| formula | case | functional | remark | adsorption energy, negative when adsorption is favourable [eV] |
|---|---|---|---|---|
| HBr adsorbed on α-cristobalite SiO2(101) with 4.9 Si-H per nm² | coverage 0.61 per nm², intact | rev-vdW-DF2//r2SCAN+rVV10 | not checked against measurements | -0.22 |